- monoclinic HfO2 in P21/c, Sn on Hf's site next to Sr on Hf's site, charge -1, spin 1/2, about C1 symmetry, nucleus: O with 1 Sn at 1.99 Å, 1 Hf at 2.08 Å, 1 O at 2.12 Å and 1 Sr at 2.44 Å, 2.12 Å from the atom with the most spin: r2SCAN on HSE06 geometries (remark: this charge is never the stable one) quadrupolar coupling constant χ of oxygen-17 6.33 MHz, Voronoi spin population of the atom 0.436 electrons
- MgO (magnesium oxide), substitutional vanadium impurity at the Mg site, charge +1, spin 1, about D4h symmetry, nucleus: O with 1 V at 2.02 Å and 5 Mg at 2.13 to 2.21 Å, 2.02 Å from the atom with the most spin, mean of 4 alike: PBEsol on HSE06 geometries (remark: the sign means little, as η is near 1) quadrupolar coupling constant χ of oxygen-17 -1.23 MHz
- beta-gallium oxide in C2/m, Fe–Ge defect pair (FeGa–GeGa), charge 0, spin 2, on the Ga site with 4 O at a mean 1.84 Å and the Ga site with 6 O at a mean 2.00 Å, about C1 symmetry, nucleus: O with 3 Ga at 1.84 to 2.02 Å and 1 Fe at 2.19 Å, 2.19 Å from the atom with the most spin: hybrid DFT (HSE06) (remark: the sign means little, as η is near 1) quadrupolar coupling constant χ of oxygen-17 3.37 MHz, nuclear quadrupole coupling asymmetry η 0.94
- baddeleyite (zirconia), Ga–Ge defect pair (GaZr–GeZr), charge 0, spin 1/2, about C1 symmetry, nucleus: O with 1 Ga at 1.91 Å and 2 Zr at 2.21 to 2.25 Å, 2.26 Å from the atom with the most spin: r2SCAN on HSE06 geometries (remark: a lower, rearranged state exists) quadrupolar coupling constant χ of oxygen-17 -4.71 MHz, Voronoi spin population of the atom 0.383 electrons
- cubic Y2O3 in Ia-3, Ti on Y's site, charge 0, spin 1/2, on the Y site with 6 O at a mean 2.28 Å, about S6 symmetry, nucleus: O with 1 Ti at 2.15 Å and 3 Y at 2.28 to 2.32 Å, 2.15 Å from the atom with the most spin, mean of 6 alike: r2SCAN on HSE06 geometries quadrupolar coupling constant χ of oxygen-17 -1.54 MHz, Voronoi spin population of the atom 0.012 electrons
- corundum (alumina), N–Si defect pair (NO–SiAl), charge -1, spin 1/2, about C1 symmetry, nucleus: O with 1 Si at 1.76 Å and 3 Al at 1.88 to 2.07 Å, 1.76 Å from the atom with the most spin, mean of 2 alike: hybrid DFT (HSE06) (remark: this charge is never the stable one; the sign means little, as η is near 1) quadrupolar coupling constant χ of oxygen-17 2.65 MHz, nuclear quadrupole coupling asymmetry η 0.94
- HfZrO4 in Pc, Rh on Hf's site, polar orthorhombic phase, Hf and Zr in alternate (001) planes, charge -2, spin 1/2, about C1 symmetry, nucleus: O with 2 Zr at 2.05 to 2.17 Å and 1 Hf at 2.09 Å, 2.64 Å from the atom with the most spin: PBEsol on HSE06 geometries (remark: the sign means little, as η is near 1) quadrupolar coupling constant χ of oxygen-17 1.24 MHz